First-principles data

At the PBEsol+DMFT level, YMn2SnSi (I4mm) (-1% uniaxial strain along [110]) shows a largest screened d-shell local moment in the paramagnetic phase of 2.336 Bohr magnetons and a largest instantaneous d-shell magnetic moment of 2.849 Bohr magnetons.
At the PBEsol level, Rh7Al (Fm-3m) (-2.25% biaxial strain in the (001) plane) shows a density of electronic states g(E) within roughly 0.2 eV on either side of the Fermi level of 0.952 states/eV per atom, an E_strained − E_unstrained of 19.85 meV/atom and a direction-averaged in-plane stress σip (positive for tension) of -10.55 GPa.
According to PBEsol, Al3Zr2 (Fdd2) (-2% biaxial strain in the (001) plane) has a R(589 nm) of 52.43 %, an optical constant n at 589 nm of 3.602, a 589 nm extinction coefficient of 3.019, an optical constant n at 193 nm of 1.498 and a 193 nm extinction coefficient of 2.807.
At the HSEsol level, Ti7HfO16 (P1) shows a calculated electronic band gap of 3.86 eV.
According to HSE06+D3, C51H33Cl3O4S4 (P1) (at 2 GPa) has a calculated minimum vertical band gap of 3.432 eV and a reciprocal of the direction-averaged inverse hole effective mass of 3.690 m_0.
According to MS-PBEl, Ga2CuIr2CrTi2 (P-4m2) (+1.5% uniaxial strain along [100]) has a density of electronic states g(E) within roughly 0.2 eV on either side of the Fermi level of 0.419 states/eV per atom, a spin polarization around the Fermi energy of -26.45 % and a maximum site-projected spin moment of 1.859 Bohr magnetons.
According to r2SCAN, TaWNbC3 (P3m1) has a density of electronic states g(E) within roughly 0.2 eV on either side of the Fermi level of 0.392 states/eV per atom.
According to r2SCAN, Al3Co2 (P-3m1) (+2% biaxial strain in the (11-20) plane) has a strain perpendicular to the (11-20) plane of -1.388 %.
At the BEEF-vdW level, Zr4PtCu (I422) (-1% biaxial strain in the (100) plane) shows a volume of 19.8 Å^3/atom.
According to r2SCAN, PbBaSe3 (I4/mcm) has a volumetric mass density of 5.781 g/cm³, a mean nearest-neighbor separation of 2.828 Å, a unit cell dimension a of 7.339 Å, a c-axis length of 12.40 Å and an average distance from the Pb site to its 6 nearest neighbors of 3.000 Å.
According to r2SCAN, ZrNiSi3 (P2/m) has a volume of 14.9 Å^3/atom.
According to PBEsol, TaMo2WO8 (P2/m) has a volume of 11.1 Å^3/atom.